When HfSn2PtSe8 in P2/m is calculated with PBE0, the computed E$_{g}$^dir is 1.706 eV.